Calculated properties

(cyclopentadienyl)tris(dimethylamido)hafnium adsorbed on a full inhibitor layer of 1,2,4-triazole (bound by triazole → C2H3N3*; 3.8 per nm²) on bare (0001) face of ruthenium (surface cell area 1.57 nm²) was studied in transition-state theory on rev-vdW-DF2//r2SCAN+rVV10 (remark: not checked against measurements; with estimated vibrations), where its Arrhenius activation energy of molecular desorption (250 °C) equals 0.65 eV, its log10 of the rate constant of molecular desorption in s⁻¹ (150 °C) equals 11.4 and its log10 of the rate constant of molecular desorption in s⁻¹ (250 °C) equals 12.9. Interstitial Fe in diamond cubic Si [Fd-3m] (in the growth that favours it most, with chemical potentials relative to the elements of -0.84 eV for Fe) was studied in r2SCAN with HSE06 band edges (remark: a lower state may be missing; not converged with the cell's size), where its formation energy with Fermi level at valence band top (charge +2) equals 2.15 eV. F on O's site next to interstitial F in alpha-quartz SiO2 [P3221] (charge 0, C1 symmetry, atom: the defect's F with the longer distance to its nearest Si, with 1 Si as neighbours) was studied in DFT-r2SCAN, where its on-site force constant (stiffest axis, with all other atoms held) equals 33.5 eV/Å², its on-site force constant (middle axis, with all other atoms held) equals 4.65 eV/Å² and its on-site force constant (softest axis, with all other atoms held) equals 3.85 eV/Å². Within DFT-r2SCAN, an O atom (bonded to 1 In and 2 Ga at 1.86 to 2.14 Å) in a-In-Ga-O (cation ratio In:Ga = 1:1) (pristine, quenched model 1) (remark: such values missed their lab check; a learned potential made the glass) is found to have a quadrupole coupling C_Q of ¹⁷O of 4.45 MHz and a field-gradient asymmetry η of 0.28.